ordered Sc$_{2}$Te$_{0.5}$Se$_{2.5}$ (C2)
functional: HSE06 hybrid DFT
lattice parameter a: 11.85 Å
unit-cell parameter b: 6.837 Å
unit-cell edge length c: 7.463 Å
density: 4.620 g/cm³
average nearest-neighbor distance: 2.690 Å
conventional-cell β: 123.4 deg

Nb4V2Mo3 (P-3m1), +2% biaxial strain in the (0001) plane
functional: r2SCAN meta-GGA
lattice parameter a: 4.618 Å
unit-cell edge length c: 8.004 Å
density: 8.553 g/cm³
average nearest-neighbor distance: 2.624 Å
shortest Nb nearest-neighbour distance: 2.637 Å
d$_{max}$ from Nb to its first coordination shell: 2.837 Å

Ga$_{10}$NiLa$_{2}$ (I4/mmm)
functional: GGA-PBE
lattice parameter a: 4.380 Å
unit-cell edge length c: 26.43 Å
experimental value: a = 4.292, c = 26.41 Å (Ce2NiGa10 type)

Ho$_{2}$CN$_{2}$O$_{2}$ (P$\bar{3}$m1)
functional: GGA-PBEsol
lattice parameter a: 3.680 Å
unit-cell edge length c: 8.086 Å
density: 7.039 g/cm³
average nearest-neighbor distance: 1.792 Å
shortest N nearest-neighbour distance: 1.233 Å
d$_{max}$ from N to its first coordination shell: 1.233 Å